Compound & Space group & Case & Method & Result \\
\hline
rhombohedral InSc$_{4}$N$_{5}$ & R$\bar{3}$m & +2% (0001) biaxial strain & MACE-MPA-0 (machine-learned potential) & elastic strain energy 12.85 meV atom⁻¹; mean in-plane normal stress in the tension-positive convention 8.462 GPa \\
monoclinic Au$_{2}$Ni$_{5}$ & C2/m & -2% (001) biaxial strain & EAM (force field) & elastic strain energy 5.138 meV atom⁻¹; mean in-plane normal stress in the tension-positive convention -3.431 GPa \\
Si5GeP8 & Pm & -1.5% biaxial strain in the (010) plane & SevenNet-0 (machine-learned potential) & elastic strain energy 2.969 meV atom⁻¹; mean in-plane normal stress in the tension-positive convention -1.512 GPa \\
zinc-blende SiGe & F-43m & +1% biaxial strain in the (001) plane & r2SCAN & elastic strain energy 2.145 meV atom⁻¹; mean in-plane normal stress in the tension-positive convention 1.591 GPa \\
tetragonal Zr$_{2}$PbBaO$_{6}$ & P4/mmm & +1% (001) biaxial strain & PET-OMAD-S (machine-learned potential) & elastic strain energy 3.008 meV atom⁻¹; mean in-plane normal stress in the tension-positive convention 3.275 GPa \\
cubic Co$_{4}$VTa & F$\bar{4}$3m & -1.2% axial strain in the [001] direction & CHGNet 0.3.0 (machine-learned potential) & elastic strain energy 0.539 meV atom⁻¹; tension-positive uniaxial stress -1.145 GPa \\
In5GaN6 & P31m & +3% uniaxial strain along [1-100], other dimensions held & PET-OMAD-S (machine-learned potential) & elastic strain energy 8.824 meV atom⁻¹; tension-positive uniaxial stress 6.279 GPa \\
tetragonal ZnMgF$_{4}$ & P$\bar{4}$2$_{1}$m & -1% (001) biaxial strain & SevenNet-0+D3(BJ) (machine-learned potential) & elastic strain energy 1.122 meV atom⁻¹; mean in-plane normal stress in the tension-positive convention -1.583 GPa \\
Sr2CrReO6 & Fm-3m & +1.5% biaxial strain in the (111) plane & CHGNet 0.3.0 (machine-learned potential) & elastic strain energy 3.256 meV atom⁻¹; mean in-plane normal stress in the tension-positive convention 2.857 GPa \\
hexagonal GaTaP & P$\bar{6}$2m & +1.5% axial strain in the [0001] direction & MACE-MPA-0 (machine-learned potential) & elastic strain energy 1.896 meV atom⁻¹; tension-positive uniaxial stress 2.542 GPa \\
orthorhombic Sn$_{2}$NiCu$_{2}$Ag$_{3}$ & Amm2 & -2.25% biaxial strain parallel to (010), zero out-of-plane strain & PET-OMat-S (machine-learned potential) & elastic strain energy 11.74 meV atom⁻¹; mean in-plane normal stress in the tension-positive convention -5.349 GPa \\
Hf2RuNi & P4/mmm & +2% biaxial strain in the (001) plane & PET-OMAD-S (machine-learned potential) & elastic strain energy 9.529 meV atom⁻¹; mean in-plane normal stress in the tension-positive convention 4.543 GPa \\